Compound, Symmetry, Case, Functional, Remark, Result
Ga3O3(PO4), R3m, Mg on Ga's site, r2SCAN with HSE06 band edges, further charges may be stable, N_unpaired (q = 0) 1; N_unpaired (q = -1) 0.00
AgCu2PS4, I-42m, "(001) surface, ending in half a plane of Cu over 2 S, from the bulk band edges", DFT-HSE06, -, electron affinity (EA) 3.1 eV
Ga2Cu2SeS3, C2, chromium on the copper site, r2SCAN with HSE06 band edges, -, FWHM at 300 K of the luminescence from electron capture by a centre of charge +1 0.23 eV
β-SiC, -, complex formed by hydrogen at an interstitial site and a silicon vacancy defect, DFT-HSE06, v_Si–H_i(+1) can rearrange into a lower defect; v_Si–H_i can rearrange into a lower defect; shallow levels aren't counted, maximum stable defect charge q 1 e
Nb3CrS6, P6322, "neutral sulfur vacancy defect, S-rich", DFT-r2SCAN, -, energy of formation with atoms fixed at their unrelaxed positions 3.79 eV; variation of the total magnetic moment 0.1 Bohr magnetons
NaYB4H16(110) slab, C2221, terminated by Na over 3 H, DFT-r2SCAN, -, E_surf 0.1 J/m^2
Bi0.25Sc0.75FeO3, R3c, chemically disordered alloy, r2SCAN+U, -, mean nearest-neighbour Bi–O distance 2.33 Å; mean nearest-neighbour Sc–O distance 2.14 Å
Cd7MgTe8, F-43m, hydrogen at an interstitial site, DD-RSH-CAM, -, (1+/1−) charge transition level above the VBM 1.37 eV; (1+/1−) charge transition level below the CBM 0.82 eV
15R-ZnS, -, "fluorine on the sulfur site, under growth conditions most conducive to the defect, on the 3a site at (0, 0, 0.58)", r2SCAN with HSE06 band edges, -, formation energy in the +1 charge state with the Fermi level at the valence band maximum -0.68 eV; formation energy in the -1 charge state with the Fermi level at the valence band maximum 4.38 eV
AgInAl4Se8, C2, "(100) surface, ending in Se over AlSe and AgInAl2Se4, from the bulk band edges", DFT-HSE06, -, VBM depth below vacuum 6.5 eV
Mg4Se3S, Pmn21, "nitrogen on the selenium site, Wyckoff site 4b, x = 0.25, y = 0.33, z = 0.12, growth conditions minimizing the defect formation energy", r2SCAN+rVV10 with HSE06 band edges, -, ΔHf (EF = E_VBM + Eg/2) 1.48 eV
Al2BiSe4, P4/nnc, fluorine on the selenium site, r2SCAN+rVV10 with HSE06 band edges, further charges may be stable, emission FWHM at 300 K for hole capture in charge state -1 0.57 eV